amorphous InGaZnO4 (cooled at 3 K/ps), O atom (bonded to 2 In, 1 Ga and 1 Zn; 2.43 Å from the defect) at interstitial H (charge +1; as a hydroxyl; nearest metals Zn at 2.4 Å, Zn at 2.4 Å, In at 2.5 Å, Ga at 2.6 Å and Ga at 2.9 Å)
functional: r2SCAN
remark: not checked against measurements; a learned potential made the glass; includes a lasting rearrangement of the glass; without the cell's charged background, about 0.2 eV higher per unit of positive charge; with the core hole its sign may differ
initial-state ΔBE(O 1s) vs. the O mean in the defect-free film: -0.41 eV
O 1s binding energy shift in the initial-state approximation, relative to the same atom without the defect: -0.08 eV

2×1-reconstructed Si(001), otherwise H-terminated, reaction NH3(g) → NH2* + H* (dissociative adsorption) at the two atoms of one dimer (bare Si and bare Si), 2.36 nm² surface cell
functional: r²SCAN+rVV10
length of the newly formed N-Si bond in the product: 1.73 Å
length of the newly formed H-Si bond in the product: 1.50 Å

reaction Ru(C6H6)(chd)* → Ru(cyclo[CCHCHCHCHCH])(chd)* + H* on Ru(0001) precovered with 1.3 chd per nm², 1.59 nm² cell, chd: 1,3-cyclohexadiene
functional: optB88-vdW//rev-vdW-DF2
remark: the same calculation in rev-vdW-DF2 missed its lab check on clean surfaces' barriers; the search may have missed a lower arrangement of the layer; any barrier to entering the layer is left out
transition-state energy relative to the gas-phase reactant: -0.64 eV

reaction Rh(hfac)(CO)* → Rh(hfac)* + CO* on Rh(211), hfac: hexafluoroacetylacetonate
functional: rev-vdW-DF2
remark: this method missed its lab check
activation energy from the adsorbed reactant: 0.13 eV

polar orthorhombic (Pca21) ZrO2 with Ca on 3.12% of the cation sites and Ta on 6.25% of the cation sites, σ = 0, Zr29Ta2CaO64 SQS (one configuration), homogeneous P reversal through Pbcm, O anions traversing the metal planes
functional: HSE06 on r²SCAN+rVV10 geometries
remark: not checked against measurements
switching barrier Eb: 162.2 meV per formula unit

gaseous [ZnCl2]2, name: zinc dichloride dimer
functional: B2GP-PLYP-D3(BJ)//ωB97X-D3(BJ)
remark: not checked against measurements
AIE: 11.08 eV
vertical first electron affinity: 0.64 eV
AEA (anion rearranges): 1.87 eV
E(neutral) − E(anion) at the rearranged anion geometry: 3.61 eV

IrCl3 + HCl → IrHCl4 (gas phase, oxidative addition)
functional: ωB97M-V//ωB97X-D3(BJ)
remark: this method missed its lab check on activation energies; strong spin-orbit coupling is left out
enthalpy barrier at 298 K with respect to the free reactants on the triplet potential energy surface: 14.5 kJ/mol

wurtzite Al0.75Sc0.25N doped with 16.7% La on the cation sites, 0 GPa, Al28Sc12La8N48 quasirandom supercell, single configuration
functional: HSE06
remark: not checked against measurements
unit-cell dimension a: 3.369 Å
c-axis length: 5.202 Å